First-principles data

According to DFT-HSE06, PbMg2Se2Te (Immm) (+1.5% uniaxial strain along [001]) has a longest distance from Mg to its first shell of neighbours of 3.052 Å and a mean transverse strain of -0.367 %.

According to DFT-HSE06, Mg4Sn3S7 (Imm2, No. 44) (at 2 GPa) has a longest distance from Mg to its first shell of neighbours of 2.751 Å and a change in volume of -3.023 %.

At the DFT-HSE06 level, Mg4CdZnS6 (P2/m) (at 2 GPa) shows a longest distance from Mg to its first shell of neighbours of 2.615 Å and a change in volume of -2.292 %.

At the DFT-r2SCAN level, BaMg2Si2O7 (C2/c, No. 15) (+3% (001) biaxial strain) shows a longest distance from Mg to its first shell of neighbours of 2.298 Å and a strain normal to the (001) plane of -2.225 %.